Simulation summary

LAK with a full core hole on r²SCAN geometries run on InGaZnO4 in the amorphous state, O atom (neighbours Ga at 1.95 Å (which has 5 O), In at 2.04 Å (6 O), In at 2.13 Å (6 O)), defect-free, melt-quenched sample 8, broadened by 1 eV, energy scale aligned to the experimental peak of ZnO (remark: such values missed their lab check; a learned potential made the glass) finished: rising-edge energy at 0.25 Mb in the O K-edge absorption spectrum = 531.72 eV, E_centroid (O K-edge XAS, 528–548 eV) = 538.66 eV, E_peak (O K-edge XAS, peak 1 of 2) = 533.8 eV, absorption peak position E_peak at the O K edge (peak 2 of 2) = 538.2 eV